r²SCAN+U (on a learned potential's structures, which DFT didn't relax again where its forces were small, with any size correction from that potential's own relaxations) predicts that Mo$_3$Mg$_2$O$_8$ (P6$_3$mc) (remark: here with no correction for the supercell's size) has an activation energy for oxygen migration by the vacancy mechanism along the most favourable path of 1.42 eV. HSE06 gives Ag16Al7B8AsO32 (I-4) a magnetic moment per atom of 0.0 μB per atom.